1. non-crystalline In–Ga–Zn oxide with [In]:[Ga]:[Zn] = 2:1:1, Zn atom (bonded to 4 O; 3.99 Å from the defect) at an O vacancy holding two H (charge +2; as one H on metal and a hydroxyl; the missing O was bonded to 4 In; nearest metals In at 2.0 Å, In at 2.3 Å, In at 2.4 Å, In at 2.7 Å and In at 3.6 Å): HSE06 on r²SCAN geometries (remark: such values missed their lab check; a learned potential made the glass) ⁶⁷Zn C_Q 18.3 MHz
2. CH$_{3}$* → CH$_{2}$* + H* on the Si/Ti-terminated C54-TiSi$_{2}$(131) surface (lattice parameters a < b < c): rev-vdW-DF2 carbon-hydrogen distance in the activated complex (bond being broken) 1.67 angstrom, modulus of the imaginary harmonic frequency of the transition structure on a rigid slab 624 1/cm, Bader charge on the adsorbate in the transition state (net) -1.31 e, zero-point energy contribution to the forward activation barrier -0.14 eV
3. SiH$_{2}$CH$_{3}$ adsorbate on the Co/Si-terminated CoSi$_{2}$(110) facet: rev-vdW-DF2 q$_{Bader}$(ads) 0.08 e, adsorption-induced work function change at a coverage of one adsorbate per 1.21 nm² -0.41 eV, top harmonic vibrational frequency of the adsorbed species 3028 1/cm
4. single Co interstitial in borosilicate glass containing four B per 15 Si atoms, charge q = +2, E$_{F}$ − E$_{VBM}$ = E$_{g}$/2, mean of the per-cell minimum-energy sites: r²SCAN+rVV10 on r²SCAN geometries (remark: not checked against measurements; the glass is a bond-switching model) solution energy relative to bulk Co 4.03 eV, solution energy relative to a free Co atom -0.86 eV
5. aluminium antimonide (AlSb) in F$\bar{4}$3m, (111) CTB, rotational twin, 2% biaxial compressive strain in-plane: PBEsol on r²SCAN geometries fault-induced potential step ΔV (electron potential energy), crossing towards the cation face 0.000 eV
6. isolated Ar⁰–Ga⁰ atom pair, lowest state identified, atoms colliding head-on, vs. initial relative kinetic energy: scalar-relativistic Hartree-Fock (remark: not checked against measurements) minimum approach distance at an energy of 1 eV 2.392 angstrom, minimum approach distance at an energy of 3 eV 1.990 angstrom, minimum approach distance at an energy of 10 eV 1.607 angstrom, minimum approach distance at an energy of 30 eV 1.303 angstrom, minimum approach distance at an energy of 100 eV 0.983 angstrom, minimum approach distance at an energy of 300 eV 0.724 angstrom
7. polar orthorhombic (Pca21) HfO2 with La on 12.5% of the cation sites and Ta on 12.5% of the cation sites, stress-free, one quasi-random Hf24La4Ta4O64 cell, uniform polarization reversal with the polar and spacer layers swapping roles: r²SCAN+rVV10 (remark: the polar phase is strongly distorted) mean anion displacement relative to the cations 0.452 angstrom, effective charge of an anion over its travel -1.95 e
8. clean (110) facet of Mo, MoOCl4 adsorbed on a full inhibitor layer of acetic acid (bound by AcOH → C2H3O* + O* + ½ H2; 3.9 per nm²), 10 Pa gas pressure, 1.54 nm² cell: transition-state theory on optB88-vdW//r²SCAN+rVV10 (remark: not checked against measurements; with estimated vibrations) lg θ$_{eq}$ for molecular adsorption at 400 °C, with no reactions considered -0.9
9. gaseous AlCl3(thf), name: trichloro(tetrahydrofuran)aluminium: ωB97X-D3(BJ) shortest Al–Cl bond length (central atom to ligand) 2.105 angstrom, longest center-to-ligand Al–Cl distance 2.119 angstrom, distance between Al and O 1.884 angstrom, smallest Cl–Al–Cl bond angle 115 degrees, ∠(Cl–Al–Cl)_max 117 degrees, minimum bond angle θ(Cl–Al–O) 101 degrees
10. m-HfO$_{2}$ (space group P21/c) with substitutional La at 6.25% and Sc at 6.25% of cation sites plus charge-compensating vacancies at 3.12% of O sites, σ = 0, single SQS configuration, Hf$_{28}$La$_{2}$Sc$_{2}$O$_{62}$: r²SCAN+rVV10 monoclinic angle 97.9 degrees, volume per cation 34.74 Å3
11. the gas-phase dissociation Rh(iPr-amd)(CO)⁺ → Rh(CO)⁺ + iPr-amd, iPr-amd: N,N'-diisopropylacetamidinato: ωB97M-V//ωB97X-D3(BJ) (remark: not checked against measurements) 0 K dissociation energy 4.13 eV
12. subsurface N interstitial in Cu(111), 2.0 N/nm², most stable site at a depth of 2.15–4.3 Å: rev-vdW-DF2 (remark: this method missed its lab check on pure metals) absorption energy of N relative to NH$_{3}$(g) − 3/2 H$_{2}$(g) (negative = exothermic) 2.75 eV, energy referenced to nitrogen adsorbed on the surface 0.55 eV
13. substitutional defect Sb_Se in an unsupported 2H-MoSe$_{2}$ sheet one monolayer thick: hybrid DFT (HSE06) (remark: such sites, shapes and spins missed their lab check) M$_{tot}$ (spin only, q = +1) 2 Bohr magnetons, nearest-neighbour Sb–Mo distance in charge state +1 2.80 angstrom, Bader charge of the Sb atom in charge state +1 0.23 e, M$_{tot}$ (spin only, q = 0) 1 Bohr magnetons, nearest-neighbour Sb–Mo distance in charge state 0 2.75 angstrom, Bader charge of the Sb atom in charge state 0 0.12 e
14. amorphous HfO$_{2}$ with a surface OH density of 6.7 nm⁻², O atom (bonded to C and Si, and to Hf of the surface) of intact adsorbed SiMe3(OMe), adsorption density 0.84 nm⁻²: r²SCAN on r²SCAN+rVV10 geometries (remark: one small patch, and a learned potential made the glass) net Bader charge of the oxygen atom in the ground state -1.38 e, Bader charge on core-ionised O, counting the hole's positive charge -0.80 e, change in adsorbate Bader electron population from the ground state to the core-hole state (overestimates electron transfer) 0.12
15. B-diniobium pentoxide, Mg on the Nb site (Mg$_\text{Nb}$), μ$_{i}$ = μ$_{i}$(pure element) for every species: rev-vdW-DF2 with HSE06 band edges (remark: not checked against measurements) E$_{form}$ (E$_{F}$ at midgap) 4.48 eV, ground-state defect charge for E$_{F}$ − E$_{V}$ = E$_{g}$/2 -3 e
16. Si–C bond cleavage in the low-k organosilicate cluster model Si(OH)$_{3}$–CH$_{3}$ by two HF molecules in aqueous solution, 3 further explicit waters, etchant at 1 mol/L, its parts already together, an alternative to the lowest path found, dissociative path: ωB97M-V/SMD//B3LYP-D4 (remark: this method missed its lab check; rough, as a constrained structure stands in for a saddle) overall free-energy barrier ΔG‡ (25 °C, largest climb from the reactants or any earlier minimum) 174.2 kJ mol⁻¹
17. Al(CH3CH(CH2)CH3)(MeCp) adsorbed on Al/Sc-terminated Al3Sc(111): RPBE//rev-vdW-DF2 (remark: the same calculation in rev-vdW-DF2 missed its lab check; some starts fell apart, so it may be short-lived) formation energy referenced to solid Al and gas-phase CH$_{4}$ and H$_{2}$ 10.43 eV
18. gas-phase dissociative ionization e⁻ + AlMe2(NEt2) → AlMe2 + NEt2⁺ (rearranged) + 2 e⁻: B2GP-PLYP-D3(BJ)//ωB97X-D3(BJ) (remark: not checked against measurements) 0 K thermochemical limit for the reaction 9.11 eV
19. Mo adlayer on the Si-terminated Mo$_{5}$Si$_{3}$(110) surface, surface cell area 1.01 nm²: r²SCAN+rVV10//rev-vdW-DF2 (remark: not checked against measurements; at best metastable in rev-vdW-DF2; lies above a mixture of thinner and denser layers in rev-vdW-DF2) average formation energy per adsorbate at a coverage of 15.9 nm⁻², relative to bulk Mo 0.71 eV
20. reaction (EtCp)* → cyclo[C(CHCH3)CHCHCHCH]* + H* on Ru/Si-terminated CsCl-type RuSi(110): harmonic transition-state theory on RPBE//rev-vdW-DF2 lg(k$_{fwd}$/s⁻¹) at 200 °C 8.8, lg(k$_{fwd}$/s⁻¹) at 300 °C 9.6, lg(k$_{fwd}$/s⁻¹) at 400 °C 10.2, lg(k$_{rev}$/s⁻¹) at 300 °C, site-normalised, unit coverages 9.9
21. vapor-phase ligand-transfer reaction Ir(acac)(CO)2 + SiH2I2 → IrI(CO)2 + SiH2IOC(CH3)(CHC(CH3)(O)), acac: acetylacetonate: PBE0-D3(BJ)//ωB97X-D3(BJ) (remark: not checked against measurements) enthalpy of the singlet transition state for step 1 of 2 relative to the separated reactants at 298 K 67.0 kJ mol⁻¹
22. aqueous conversion of [GaF3(OH)(H2O)2]⁻ (octahedral, singlet) to [GaF3(OH)]⁻ (tetrahedral, singlet), mass-balanced with liquid-phase water: LC-ωPBE-D3(BJ)/SMD//B3LYP-D4 with no outer waters (remark: not checked against measurements) change in standard Gibbs free energy at 25 °C -48.3 kJ mol⁻¹
23. gas-phase dissociative ionization e⁻ + GeMeF2 → GeMeF + F⁺ + 2 e⁻: PBE0-D3(BJ)//ωB97X-D3(BJ) (remark: not checked against measurements) 0 K thermochemical limit for the reaction 21.29 eV
24. OH-terminated amorphous SiO$_{2}$ (4.1 OH nm⁻²), reaction [C7H17NO2Si]H* + MoO2Cl2 → [C7H17NO2Si]MoO2Cl* + HCl at a full inhibitor layer of (3-aminopropyl)triethoxysilane (bound by APTES + H* → SiC7H18NO2* + C2H6O; 1.4 per nm²), less one molecule per cell,, 1.45 nm² supercell: ωB97M-V//r²SCAN+rVV10 (remark: not checked against measurements; one patch of a glass that a learned potential made; the slab has a lower form) transition-state level, with the zero of energy at the separated reactants 0.16 eV, barrier height measured from the adsorbed state 1.45 eV, ΔE, separated reactants → adsorbed products -0.09 eV, E(separated products) − E(separated reactants) 0.20 eV
25. bare Ru(0001), Cl atom (in Cl3W; bonded to W, and to 2 Ru of the surface) of the adsorbed product of the step WCl4* → WCl3* + Cl* (earlier: WCl5 dissociates at its bond to Cl), coverage 0.99 per nm²: PBEsol ΔSCF on r²SCAN+rVV10 geometries (remark: its lab check passed, but had no case like this; the product may have lower forms) Cl 2p3/2 binding energy (referenced to the Fermi level, calibrated to one measured line) 199.12 eV
26. vacancy of S in free-standing monolayer WSSe (Janus 2H): r²SCAN+rVV10 with spin–orbit coupling (remark: such values missed their lab check) (0/-1) defect level above the top of the valence band 1.52 eV, (0/-1) defect level below the bottom of the conduction band 0.06 eV, (0/-1) charge transition level relative to the vacuum level -3.91 eV
27. SiOCN (amorphous, 11 at% H, model formula Si$_{40}$O$_{40}$N$_{18}$C$_{10}$H$_{14}$), one Xe atom: transition-state theory on r²SCAN+rVV10 (remark: not checked against measurements; the glass is a bond-switching model; uncertain by an order of magnitude or more; a real film may be far more permeable) log10 permeability in mol/(m s Pa) at 200 °C (dilute-gas limit, median of 5 cells) -40.3, log10 permeability in mol/(m s Pa) at 400 °C (dilute-gas limit, median of 5 cells) -32.7
28. t-zirconium(IV) oxide, Ag interstitial (Ag$_\text{i}$): DD-RSH-CAM (remark: a lower state may be missing; less sure for a partly filled d or f shell; this method missed its lab check) (+4/+3) defect level above the top of the valence band 1.57 eV, (+4/+3) defect level below the bottom of the conduction band 5.10 eV, (+3/+1) defect level above the top of the valence band 1.86 eV, (+3/+1) defect level below the bottom of the conduction band 4.81 eV, (+1/-1) defect level above the top of the valence band 5.74 eV, (+1/-1) defect level below the bottom of the conduction band 0.92 eV
29. one Cu atom on free-standing pristine monolayer 1T-HfSe2, where it lands: r²SCAN+rVV10 (remark: the spin state depends on the k-mesh) site-projected moment of Cu (Hirshfeld scheme) 0.02 Bohr magnetons, net spin magnetization 1 Bohr magnetons
30. amorphous In-Zn oxide (In:Zn = 1:5), Zn atom (bonded to 4 O; to 5 O without the defect; 2.62 Å from the defect) at interstitial H (charge -1; as H on metal; nearest metals Zn at 1.7 Å, Zn at 1.9 Å, In at 2.5 Å, Zn at 2.6 Å and Zn at 2.7 Å): LAK on r²SCAN geometries (remark: such values missed their lab check; a learned potential made the glass; usually not the lowest form at this charge) ⁶⁷Zn C_Q -11.6 MHz
31. clean (010)-oriented NiSi surface (Pnma convention, b shorter than a and c), C atom (bonded to O and 2 C, and to Si of the surface) of intact adsorbed hexafluoroacetylacetone (enol), adsorption density 0.89 nm⁻²: PBEsol ΔSCF on r²SCAN+rVV10 geometries (remark: not checked against measurements; the thin slab distorts; the surface is metastable, as it has a lower form) core-level C 1s binding-energy shift (relative to C bonded to O and 2 C in gaseous Hhfac, 1.31, 1.36 and 1.52 Å from its heavy neighbours, after adding the adsorbate-free surface's work function) -2.96 eV
32. Ga vacancy with added H near the interface of amorphous SiO2 on amorphous InGaZnO4 (model 2), 2.4 Å from interface 1 on the amorphous InGaZnO$_{4}$ side: hybrid DFT (HSE06) (remark: one site in one model; a metastable level; includes a wider rearrangement of the stack; its depth differs with its charge; this method missed its lab check) thermodynamic transition level ε(-1/-2) relative to the valence band maximum of amorphous InGaZnO$_{4}$ 1.34 eV